Computed values

- corundum (Al2O3), C_Al-V_O complex, total spin moment of 1 μB in the +2 charge state and 0 μB in the +1 charge state: HISS (remark: one charge is never the lowest (negative U); a lower electronic state was found; one vibration describes it poorly; such values missed their lab check) electron–phonon coupling strength (Huang–Rhys factor) in charge state +2, from the geometry of charge state +1 25, effective phonon energy ħΩ in charge state +2, along the +2/+1 configuration coordinate 110 meV, electron–phonon coupling strength (Huang–Rhys factor) in charge state +1, from the geometry of charge state +2 56, effective phonon energy ħΩ in charge state +1, along the +2/+1 configuration coordinate 59 meV, emission FWHM at 0 K for electron capture in charge state +2 0.59 eV
- α-quartz SiO2 (P3221), Mg on Si's site next to P on Si's site, net spin 1 μB at charge -2 and 0 μB at charge -3: HISS (remark: one charge is never the lowest (negative U); the pair isn't bound at some charges; an unsure charge correction; one vibration describes it poorly; such values missed their lab check) electron–phonon coupling strength (Huang–Rhys factor) in charge state -2, from the geometry of charge state -3 60, effective phonon energy ħΩ in charge state -2, along the -2/-3 configuration coordinate 49 meV, electron–phonon coupling strength (Huang–Rhys factor) in charge state -3, from the geometry of charge state -2 48, effective phonon energy ħΩ in charge state -3, along the -2/-3 configuration coordinate 60 meV, luminescence band width at 0 K for capture of a hole by the defect with charge -3 0.54 eV
- monoclinic ZrO2 (P21/c), C_O, O sublattice position coordinated by 3 Zr atoms, mean separation 2.09 Å, total spin magnetization 1 μB (charge state +3), 2 μB (charge state +2): DD-r2SCAN (remark: it has rearranged away from the named sites; one charge is never the lowest (negative U); the spin is unsure; one vibration describes it poorly; such values missed their lab check) electron–phonon coupling strength (Huang–Rhys factor) in charge state +3, from the geometry of charge state +2 26, effective phonon energy ħΩ in charge state +3, along the +3/+2 configuration coordinate 80 meV, effective phonon energy ħΩ in charge state +2, along the +3/+2 configuration coordinate 33 meV
- beta-Si3N4 (P63/m), Al on Si's site next to interstitial H, net spin 0 μB at charge 0 and 1 μB at charge -1, in a metastable form at charge 0: HSE06 (remark: a lower electronic state was found; one charge is never the lowest (negative U); one vibration describes it poorly; from an extrapolated curve; such values missed their lab check) electron–phonon coupling strength (Huang–Rhys factor) in charge state -1, from the geometry of charge state 0 39
- diamond cubic Si (Fd-3m), Bi on Si's site next to Sb on Si's site, net spin 1 μB at charge +1 and 0 μB at charge 0: HISS (remark: it has rearranged away from the named sites; the pair isn't bound at some charges; one vibration describes it poorly; from an extrapolated curve; such values missed their lab check) electron–phonon coupling strength (Huang–Rhys factor) in charge state 0, from the geometry of charge state +1 31
- monoclinic HfO2 (P21/c), Mg on Hf's site next to interstitial H, net spin 1 μB at charge -2 and 0 μB at charge -3, in a metastable form at charge -2: r2SCAN (remark: one charge is never the lowest (negative U); the pair isn't bound at some charges; one vibration describes it poorly; such values missed their lab check) electron–phonon coupling strength (Huang–Rhys factor) in charge state -2, from the geometry of charge state -3 20, effective phonon energy ħΩ in charge state -2, along the -2/-3 configuration coordinate 83 meV, effective phonon energy ħΩ in charge state -3, along the -2/-3 configuration coordinate 46 meV
- β-Ga2O3 (C2/m), Re_Ga, Ga sublattice position coordinated by 4 O atoms, mean separation 1.84 Å, total spin magnetization 0 μB (charge state +4), 1 μB (charge state +3), metastable state of the +3 defect: DD-r2SCAN (remark: one vibration describes it poorly; such values missed their lab check) electron–phonon coupling strength (Huang–Rhys factor) in charge state +4, from the geometry of charge state +3 52, effective phonon energy ħΩ in charge state +4, along the +4/+3 configuration coordinate 22 meV, electron–phonon coupling strength (Huang–Rhys factor) in charge state +3, from the geometry of charge state +4 87, effective phonon energy ħΩ in charge state +3, along the +4/+3 configuration coordinate 17 meV, emission FWHM at 0 K for electron capture in charge state +4 0.41 eV
- GaAs, N_As-H_i complex, total spin moment of 1 μB in the 0 charge state and 0 μB in the -1 charge state, with a metastable structure in the 0 charge state: r2SCAN (remark: one vibration describes it poorly; from an extrapolated curve; such values missed their lab check) electron–phonon coupling strength (Huang–Rhys factor) in charge state 0, from the geometry of charge state -1 49
- alpha-quartz GeO2 (P3121), Y_Ge, total spin moment of 2 μB in the +1 charge state and 1 μB in the 0 charge state: HSE06 (remark: it has rearranged away from the named sites; the same atoms are lower as another defect; the spin is unsure; one vibration describes it poorly; such values missed their lab check) electron–phonon coupling strength (Huang–Rhys factor) in charge state +1, from the geometry of charge state 0 49, effective phonon energy ħΩ in charge state +1, along the +1/0 configuration coordinate 16 meV, electron–phonon coupling strength (Huang–Rhys factor) in charge state 0, from the geometry of charge state +1 89, effective phonon energy ħΩ in charge state 0, along the +1/0 configuration coordinate 18 meV, emission FWHM at 0 K for electron capture in charge state +1 0.43 eV